DFT results

Compound & Symmetry & Functional & Result \\
\hline
La3AgSiS7 & P63 & r2SCAN & root-mean-square displacement of Ag along one axis at 0 K 0.043 Å; root-mean-square displacement of La along one axis at 0 K 0.037 Å; root-mean-square displacement of Si along one axis at 0 K 0.048 Å; root-mean-square displacement of S along one axis at 0 K 0.052 Å \\
B2BiO6Sc & R-3 & r2SCAN & root-mean-square displacement of Bi along one axis at 0 K 0.032 Å; root-mean-square displacement of Sc along one axis at 0 K 0.041 Å; root-mean-square displacement of B along one axis at 0 K 0.053 Å; root-mean-square displacement of O along one axis at 0 K 0.060 Å \\
K3ZnH5 (potassium zinc hydride) & I4/mcm & r2SCAN & root-mean-square displacement of K along one axis at 0 K 0.068 Å; root-mean-square displacement of Zn along one axis at 0 K 0.054 Å; root-mean-square displacement of H along one axis at 0 K 0.171 Å \\
strontium lanthanum aluminate (SrLaAlO4) & I4mm & r2SCAN & root-mean-square displacement of Sr along one axis at 0 K 0.036 Å; root-mean-square displacement of La along one axis at 0 K 0.031 Å; root-mean-square displacement of Al along one axis at 0 K 0.043 Å; root-mean-square displacement of O along one axis at 0 K 0.056 Å \\